With LDA (VWN), we obtain for tetragonal BrCdCl2K (space group P4/mmm) a mean electron effective mass of 0.20 m_e.